With PBE+SOC, we obtain for a (0001)-oriented surface of D019 Ti<sub>3</sub>In (film thickness 9.5 Å) a density of states within about 0.2 eV of the Fermi level of 1.673 states/eV per atom.
Calculations on alpha-hafnium nitride bromide with rVV10 yield a calculated band gap of 2.2 eV.